At the r2SCAN + spin-orbit coupling level, K3PaSn2O6 (space group P-3m1) shows a valence-band spin-splitting energy of 0.00 meV, a spin-splitting coefficient α_VB of 0.00 eV Å, a SOC-induced conduction-band spin splitting of 0.00 meV and a CB spin-splitting coefficient α of 0.00 eV Å.
At the r2SCAN + spin-orbit coupling level, Na₂Ca₃Br₈ (space group C2/m) shows a valence-band spin-splitting energy of 0.00 meV, a spin-splitting coefficient α_VB of 0.00 eV Å, a SOC-induced conduction-band spin splitting of 0.00 meV and a CB spin-splitting coefficient α of 0.00 eV Å.
According to r2SCAN + spin-orbit coupling, YAgSiS₄ (space group P2₁/m) has a valence-band spin-splitting energy of 0.00 meV, a spin-splitting coefficient α_VB of 0.00 eV Å, a SOC-induced conduction-band spin splitting of 0.00 meV and a CB spin-splitting coefficient α of 0.00 eV Å.
At the r2SCAN + spin-orbit coupling level, RbVWO6 (space group P312) shows a valence-band spin-splitting energy of 0.00 meV, a spin-splitting coefficient α_VB of 0.10 eV Å and a SOC-induced conduction-band spin splitting of 78 meV.
According to r2SCAN + spin-orbit coupling, CaZnTi₂O₆ (space group C2/c) has a valence-band spin-splitting energy of 0.00 meV, a spin-splitting coefficient α_VB of 0.00 eV Å, a SOC-induced conduction-band spin splitting of 0.00 meV and a CB spin-splitting coefficient α of 0.00 eV Å.
According to r2SCAN + spin-orbit coupling, C₁₃H₁₂N₂O₂ (space group Cc) has a valence-band spin-splitting energy of 0.00 meV and a SOC-induced conduction-band spin splitting of 0.00 meV.
According to r2SCAN + spin-orbit coupling, orthorhombic cesium alanate has a valence-band spin-splitting energy of 0.00 meV, a spin-splitting coefficient α_VB of 0.00 eV Å, a SOC-induced conduction-band spin splitting of 0.00 meV and a CB spin-splitting coefficient α of 0.00 eV Å.
According to r2SCAN + spin-orbit coupling, YMoB₄ (space group Pbam) has a valence-band spin-splitting energy of 0.00 meV, a spin-splitting coefficient α_VB of 0.00 eV Å, a SOC-induced conduction-band spin splitting of 0.00 meV and a CB spin-splitting coefficient α of 0.00 eV Å.
At the r2SCAN + spin-orbit coupling level, C₈H₁₀N₈O₂ (space group P2₁/c) shows a valence-band spin-splitting energy of 0.00 meV, a spin-splitting coefficient α_VB of 0.00 eV Å, a SOC-induced conduction-band spin splitting of 0.00 meV and a CB spin-splitting coefficient α of 0.00 eV Å.
According to r2SCAN + spin-orbit coupling, Ag₂CdSiTe₂Se₂ (space group Fmm2) has a valence-band spin-splitting energy of 10 meV, a spin-splitting coefficient α_VB of 0.43 eV Å, a SOC-induced conduction-band spin splitting of 9 meV and a CB spin-splitting coefficient α of 0.59 eV Å.
At the r2SCAN + spin-orbit coupling level, C21H16FN (space group P-1) shows a valence-band spin-splitting energy of 0.00 meV, a spin-splitting coefficient α_VB of 0.00 eV Å, a SOC-induced conduction-band spin splitting of 0.00 meV and a CB spin-splitting coefficient α of 0.00 eV Å.
At the r2SCAN + spin-orbit coupling level, CsRbSe (space group Pnma) shows a valence-band spin-splitting energy of 0.00 meV, a spin-splitting coefficient α_VB of 0.00 eV Å, a SOC-induced conduction-band spin splitting of 0.00 meV and a CB spin-splitting coefficient α of 0.00 eV Å.